First-principles data

crystal	system	theory	remark	ε(+3/+2) − E_VBM, Al₀.₂₅Ga₀.₇₅N [eV]
vacant N site near the interface of SiO₂ on both polar faces of Al₀.₂₅Ga₀.₇₅N	3.2 Å into the Al₀.₂₅Ga₀.₇₅N from interface 2 (N-face (0001̄) Al₀.₂₅Ga₀.₇₅N against SiO₂), site bonded to 2 Al + 2 Ga	HISS	one site in one model; includes a wider rearrangement of the stack; the same calculation in HSE06 missed its lab check	1.63